{"formula": "AlGa2P2As", "sg": "P3m1, no. 156", "case": "+2% [1-100] uniaxial strain", "xc": "GGA-PBEsol", "volume [Å³ per atom]": 21}
{"formula": "NbTa2PO2", "sg": "Pm, no. 6", "xc": "GGA-PBEsol", "density of states within about 0.2 eV of the Fermi level [states/eV per atom]": 0.387}
{"formula": "Al3As2Sb", "sg": "I-4m2, no. 119", "case": "+1.5% [001] uniaxial strain", "xc": "AM05", "remark": "doubtful", "electron effective mass [electron masses]": 0.12}
{"formula": "GaAlAsSb", "sg": "Pmm2", "xc": "revPBE", "computed band gap [eV]": 0.2}
{"formula": "ordered TiAl0.5Ga0.5O3", "sg": "R3, no. 146", "case": "+3% (0001) biaxial strain", "xc": "GGA-PBEsol", "computed band gap [eV]": 0.0}
{"formula": "L12 Al3Y", "xc": "PET-OMat-S (machine-learned potential)", "volume [Å³ per atom]": 19}
{"formula": "Nb2HfN3", "sg": "C2/m, no. 12", "case": "constrained to the TaNb2N3 lattice", "xc": "SCAN", "density of states within about 0.4 eV of the Fermi level [states/eV per atom]": 0.303}
{"formula": "CuSbCl4", "sg": "P2/m", "xc": "vdW-DF2", "formation energy [eV per atom]": -1.0}
{"formula": "ScLa5O9", "sg": "R3, no. 146", "xc": "SevenNet-l3i5+D3(BJ) (machine-learned potential)", "volume [Å³ per atom]": 16}
{"formula": "In2RuLi", "sg": "Fm-3m, no. 225", "case": "+4.5% (110) biaxial strain", "xc": "WC", "density of states within about 0.2 eV of the Fermi level [states/eV per atom]": 0.523, "mean Fermi velocity [10⁵ m/s]": 6.084}
{"formula": "AgLiClBr", "sg": "P4/mmm, no. 123", "case": "-1.2% (100) biaxial strain", "xc": "GGA-PBEsol", "energy relative to the unstrained cell [meV/atom]": 1.190, "mean in-plane stress, positive in tension [GPa]": -0.721}
{"formula": "Bi5SbS9", "case": "2D sheet, +2% equibiaxial in-plane strain", "xc": "GGA-PBE", "mean distance to the nearest neighbour [Å]": 2.756, "height between the outermost atoms [Å]": 6.475, "shortest distance from Sb to its first shell of neighbours [Å]": 2.582, "longest distance from Sb to its first shell of neighbours [Å]": 2.582}
{"formula": "phenacite-type Ge3N4", "xc": "PET-OMat-S (machine-learned potential)", "volume [Å³ per atom]": 13}
{"formula": "graphite (C)", "sg": "P63/mmc, no. 194", "case": "[1-100], [11-20] shear strain component = +3.38%", "xc": "GFN1-xTB (tight binding)", "lowest optical phonon at the zone centre (negative if imaginary) [cm⁻¹]": 20.07}
{"formula": "HfZrO4", "sg": "Pc", "xc": "GGA-PBE", "computed smallest direct gap [eV]": 4.146}
{"formula": "MnP-type PdSi", "sg": "Pnma", "case": "+0.75% biaxial strain in the (001) plane", "xc": "GGA-PBE", "density of states within about 0.2 eV of the Fermi level [states/eV per atom]": 0.249, "energy relative to the unstrained cell [meV/atom]": 1.112, "mean in-plane stress, positive in tension [GPa]": 1.541}